Calculated properties

[r²SCAN on r²SCAN+rVV10 geometries] clean Co(0001), surface Co atom (bonded to H and 9 Co, and to Si of the adsorbate; 0.1 Å above the adsorbate-free surface's top heavy atom) beside reacted SiHMe3 (split into C3H9Si (on Co) and H (on Co)), surface concentration Γ = 1.19 nm⁻² (remark: other products may be lower): Bader charge of Co (ground state) = 0.07 e, Bader charge of Co (with the core hole, counting its charge) = -0.04 e, local spin moment of Co (ground state) = 1.75 μB, local spin moment of Co (with the core hole) = 0.37 μB
[optB88-vdW//rev-vdW-DF2] elementary step CCCCC* → CCCC* + C* on NiAl(110) with mixed Al/Ni termination (remark: not checked against measurements): reaction energy (each species adsorbed separately) = 0.36 eV
[r2SCAN] V_O near the orthorhombic Hf0.5Zr0.5O2(100)/amorphous SiO2 interface, 0.3 Å into the orthorhombic Hf0.5Zr0.5O2 from interface 1, total charge +2, reaction: H in the O vacancy + H on a nearby anion → the vacancy + H2 (remark: one path at one site in one model; an end point may not be fully relaxed; the path dips below its end; not checked against measurements): reaction energy (final less initial state) = -0.41 eV
[r2SCAN] NbSi2 [#180], free-standing wire, 0.48 nm across and running along [2-1-10],, Nb2Si4 per period, 6 atoms in total (remark: partly reconstructed from the ideal cut): density of states at the Fermi level (broadened, with the Fermi level inside its gap) = 0.0229 states/(eV atom)
[PBEsol] Ag [#225], surface step with line direction [1-10] on the (110) plane, unreconstructed, monatomic step, from vicinal (7 7 -1), terrace width 14.2 Å (remark: rough, as it depends on the slab's thickness; such dipoles came out smaller than the few measured ones): step dipole moment per period (positive if it lowers the work function) = 0.001 D
[ωB97X-D3(BJ)] gaseous RuI2(CO)4⁺, doublet, rearranged, cation of: tetracarbonyldiiodoruthenium: zero-point energy = 0.990 eV
[HSE06+D3(BJ)] an O vacancy near the interface of amorphous Al2O3 on monolayer MoS2, 1.5 Å into the amorphous Al2O3 from interface 1, total charge +1, reaction: H in the O vacancy → the vacancy + H on a nearby anion (remark: one path at one site in one model; may include a change elsewhere in the stack; not checked against measurements): forward barrier = 2.71 eV, reverse barrier = 1.43 eV, reaction energy (final less initial state) = 1.27 eV
[LAK on r²SCAN geometries] a-InGaZnO4 model prepared by cooling at 270 K/ps, In atom (bonded to 5 O; to 6 O without the defect; 2.32 Å from the defect) at an O vacancy (charge 0; the missing O was bonded to 1 In and 2 Ga; nearest metals Ga at 1.4 Å, Ga at 1.5 Å, In at 2.3 Å, In at 3.3 Å and In at 3.7 Å) (remark: such values missed their lab check, which had only other elements; a learned potential made the glass; includes a lasting rearrangement of the glass; the sign means little, as η is near 1): quadrupole coupling C_Q of ¹¹⁵In = 127 MHz
[ωB97M-V/SMD//B3LYP-D4] the third transition state in the aqueous cleavage of the B-O bond of B(OH)2-OSi(OH)3 (a cluster model of borosilicate glass) by HCl, 3 further explicit waters, etchant at 1 mol/L, its parts already together, associative path; at this point: B-O breaks: B-O Wiberg bond order (bond to the leaving group) = 0.28, intrinsic atomic orbital charge on the central B = 0.73 e, intrinsic atomic orbital charge on the leaving O = -0.84 e
[transition-state theory on optB88-vdW//r²SCAN+rVV10] amorphous SiO2 with 4.1 OH per nm², reaction O-H* + MoO2Cl2 → O-MoO2Cl* + HCl at a full inhibitor layer of ethanol (bound by EtOH + OH* → C2H5O* + H2O; 3.4 per nm²), 1.45 nm² cell, gas at 10 Pa (remark: not checked against measurements; one patch of a glass that a learned potential made; the slab has a lower form; with estimated vibrations): log10 of the net rate per site in s⁻¹, ignoring competing reactions (250 °C) = -6.2, log10 of the net rate per site in s⁻¹, ignoring competing reactions (400 °C) = -5.1, log10 of the net rate per site in s⁻¹, ignoring competing reactions (550 °C) = -4.3
[CCSD(T)//ωB97X-D3(BJ)] gas-phase ion-pair formation e⁻ + SiMe3(iPr) → SiMe2(iPr)⁺ + CH3⁻ + e⁻ (remark: not checked against measurements): thermochemical threshold energy at 0 K = 10.04 eV
[B2GP-PLYP-D3(BJ)//ωB97X-D3(BJ)] gas-phase dissociative ionization e⁻ + SiMe3(acac) → SiMe2(acac)⁺ + CH3 + 2 e⁻, acac: acetylacetonato (remark: not checked against measurements): thermochemical threshold energy at 0 K = 7.19 eV
[optB88-vdW//rev-vdW-DF2] dissociation of adsorbed Al(N(CH3)2)(acac) into adsorbed Al(N(CH3)2) and adsorbed acac on the Al/Co-terminated CoAl(110) surface, acac: acetylacetonate (remark: this method puts whole depositions too far uphill): reaction energy (each species adsorbed separately) = 0.89 eV
[HSE06 on r²SCAN geometries] amorphous In2O3 (a-In2O3), O atom (bonded to 3 In at 2.04 to 2.10 Å) (the 2nd highest in coupling of 3 such), non-defective cell, melt-quench realization 1 (remark: such values missed their lab check; a learned potential made the glass): quadrupole coupling C_Q of ¹⁷O = 4.07 MHz
[ωB97X-D3(BJ)] gaseous Ge(OH)(dmap), name: (1-dimethylamino-2-propoxo)(hydroxo)germanium: shortest Ge-O distance (center to ligand) = 1.827 Å, longest Ge-O distance (center to ligand) = 1.844 Å, Ge-N distance = 2.186 Å, smallest N-Ge-O angle = 81 degrees, largest N-Ge-O angle = 88 degrees, O-Ge-O angle = 98 degrees
[HSE06 on r²SCAN+rVV10 geometries] a free-standing (001) film of 3 cation layers cut from polar orthorhombic (Pca21) HfO2, polar axis c, 1×2 cell, with 1 × (O²⁻ added on the positive face and O²⁻ taken off on the negative face) per 52 Å² cell (remark: this method missed its lab check; it may have no barrier to the lower form; only metastable; the k-mesh can miss a band edge): ionisation energy (from the bulk band edge, polarization's positive face) = 9.46 eV, ionisation energy (from the bulk band edge, polarization's negative face) = 8.62 eV
[r²SCAN + SOC + Boltzmann transport with a constant relaxation time] Lu5Si3 [#193], r²SCAN geometry (remark: the same calculation in r2SCAN missed its lab check on Hall coefficients for a constant mean free path): ordinary weak-field Hall coefficient at 295 K (negative if electron-like) (field along a) = -18.8 ×10⁻¹⁰ m³/C, ordinary weak-field Hall coefficient at 295 K (negative if electron-like) (field along c) = -31.0 ×10⁻¹⁰ m³/C, ordinary weak-field Hall coefficient at 295 K (negative if electron-like) (averaged over directions) = -22.9 ×10⁻¹⁰ m³/C
[ωB97M-V//ωB97X-D3(BJ)] gaseous CoCp(C2H4), name: (cyclopentadienyl)(ethylene)cobalt: Co 3d share of the extra electron's orbital in the relaxed anion = 91 %, C 2p share of the extra electron's orbital in the relaxed anion = 7 %, root-mean-square radius of the extra electron's orbital in the relaxed anion = 1.0 Å
[r2SCAN] a-In–Ga–Zn–O with cation ratio In:Ga:Zn = 1:1:2, Zn atom (bonded to 4 O; 3.30 Å from the defect) at an O vacancy holding one H (charge -1; as H on metal; the missing O was bonded to 2 In and 2 Zn; nearest metals In at 1.7 Å, Zn at 1.9 Å, Zn at 2.0 Å, Zn at 2.6 Å and Zn at 3.3 Å) (remark: not checked against measurements; a learned potential made the glass; it may ionize in a larger cell; metals trap two of the electrons, and in HSE06 such forms are almost never as stable as charge +1; includes a lasting rearrangement of the glass; without the cell's charged background, about 0.2 eV higher per unit of positive charge; with the core hole its sign may differ): initial-state Zn 1s binding-energy shift (relative to its element's mean in the defect-free film) = 0.14 eV, initial-state Zn 1s binding-energy shift (relative to the same atom without the defect) = -0.22 eV
[HSE06 on r²SCAN geometries] amorphous In-Ga-O with In:Ga = 1:1, O atom (bonded to 2 In and 1 Ga at 1.93 to 2.21 Å), non-defective cell, melt-quench realization 4 (remark: such values missed their lab check; a learned potential made the glass): quadrupole coupling C_Q of ¹⁷O = 6.39 MHz
[LC-ωPBE-D3(BJ)/SMD//B3LYP-D4 with no outer waters and a literature proton hydration energy] loss of H⁺ from [Co(NH3)(H2O)5]²⁺ to form [Co(NH3)(OH)(H2O)4]⁺ in aqueous solution (remark: the same calculation in ωB97M-V/SMD missed its lab check; the method's mean absolute error on like measurements is 4.1 log units; a structure keeps a stray imaginary mode): pKa at 25 °C = 11.2
[rev-vdW-DF2] CH3N(CH)CH3 adsorbed on the W (110) facet: net Bader charge on the adsorbate = -0.75 e, work function change on adsorption (one adsorbate per 1.14 nm²) = -0.87 eV, highest harmonic wavenumber of the adsorbate = 3034 cm-1
[r2SCAN] TaN [#187], WC prototype, fully relaxed shear in the (0001)[1-100] slip system: volume change (at 17.5% shear strain) = 2.5 %, volume change (at 19.2% shear strain) = 3.0 %, volume change (at 21% shear strain) = 3.5 %
[HSE06 on r²SCAN geometries] amorphous In-Ga-Zn oxide (In:Ga:Zn = 1:4:1), O atom (bonded to 3 Ga; 3.56 Å from the defect) at an O vacancy holding one H (charge +1; as H on metal; the missing O was bonded to 3 Ga; nearest metals Ga at 1.8 Å, Ga at 2.0 Å, Ga at 2.1 Å, Ga at 2.8 Å and Ga at 3.4 Å) (remark: such values missed their lab check; a learned potential made the glass): quadrupole coupling C_Q of ¹⁷O = 5.83 MHz
[r²SCAN+rVV10] amorphous Al2O3 bearing 7.2 OH groups per square nanometer, surface O atom (bonded to H and Al, and to Si of the adsorbate; 0.1 Å below the adsorbate-free surface's top heavy atom) beside intact adsorbed SiH3Cl, surface concentration Γ = 0.90 nm⁻² (remark: one small patch, and a learned potential made the glass; the surface is metastable, as it has a lower form; a bond of the surface opens): bond length O-H = 0.96 Å, bond length O-Al = 1.83 Å, bond length O-Si (to the adsorbate) = 1.92 Å
[r²SCAN+rVV10] Mg/Ti co-substituted wurtzite GaN with cation-site fractions of 16.7% Mg and 16.7% Ti, single-domain (0001) epitaxial film, -2% biaxial strain, alloy modeled by one Ga32Mg8Ti8N48 SQS (remark: not checked against measurements): elastic constant C11 = 328 GPa, elastic constant C12 = 155 GPa, elastic constant C13 = 118 GPa, elastic constant C33 = 337 GPa, elastic constant C44 = 74 GPa
[HSE06 (partly with r²SCAN force constants) + T-matrix and Boltzmann transport] 4H-SiC, Cu interstitial, 4H polytype, +1 charge state, defect concentration 1×10²⁰ cm⁻³, free-carrier scattering neglected, directionally averaged (remark: the same calculation in r2SCAN missed its lab check on dopants that give free carriers; the defect's scattering is probably a little low; from a small supercell, whose images affect the defect strongly): lattice thermal conductivity at 200 K = 305 W/(m K), lattice thermal conductivity at 400 K = 143 W/(m K), lattice thermal conductivity at 600 K = 98.2 W/(m K)
[HSE06 on r²SCAN geometries] amorphous In-Zn oxide (In:Zn = 1:3), O atom (bonded to 2 In and 2 Zn; 3.39 Å from the defect) at interstitial H (charge -1; as a hydroxyl; nearest metals In at 2.4 Å, Zn at 2.5 Å, Zn at 2.6 Å, Zn at 2.8 Å and Zn at 2.9 Å) (remark: such values missed their lab check; a learned potential made the glass; it may ionize in a larger cell; metals trap two of the electrons, and in HSE06 such forms are almost never as stable as charge +1; includes a lasting rearrangement of the glass): quadrupole coupling C_Q of ¹⁷O = 1.68 MHz
[ωB97M-V/SMD//B3LYP-D4 with 12 explicit outer waters] [CdF3(OH)(H2O)2]²⁻ in aqueous solution, octahedrally coordinated, singlet spin state: total intrinsic atomic orbital charge on the outer waters = -0.62 e
[HSE06] GaN (wurtzite), Sc content 16.7% of all cation sites, Sc in alternate (0001) layers only, fully relaxed Ga40Sc8N48 supercell (remark: not checked against measurements): longitudinal sound speed along c at open circuit = 7.73 km/s
[r²SCAN+rVV10//rev-vdW-DF2] CCHCHCHC* + O* → CCHCCHC* + OH* on Ru(0001) (remark: not checked against measurements): reaction energy (each species adsorbed separately) = 1.37 eV
[r2SCAN] a-In–Ga–Zn–O with cation ratio In:Ga:Zn = 3:1:2, In atom (bonded to 5 O; 2.86 Å from the defect) at interstitial H (charge +1; as a hydroxyl; nearest metals Zn at 2.3 Å, Zn at 2.3 Å, In at 2.6 Å, In at 2.9 Å and In at 3.0 Å) (remark: not checked against measurements; a learned potential made the glass; without the cell's charged background, about 0.2 eV higher per unit of positive charge; with the core hole its sign may differ): initial-state In 1s binding-energy shift (relative to its element's mean in the defect-free film) = 0.14 eV, initial-state In 1s binding-energy shift (relative to the same atom without the defect) = 0.15 eV